Al1 As1 (P4₂/mnm)
functional: DFT (PBEsol)
elastic constant C33: 134.0 GPa
elastic constant C44: 29.28 GPa
Poisson's ratio (Hill average): 0.343
Vickers hardness (empirical estimate): 3.489 GPa
observed: Al1 As1 (F-43m): Poisson's ratio 0.27; Al1 As1 (sphalerite, F-43m): microindentation hardness 500 kgf/mm² (50 g load)

Cl6 In2 La1 Rb1 (R3), ε_biax = +1.6% in the (101̄0) plane, all other strains zero
functional: r²SCANh
computed band gap: 4.6 eV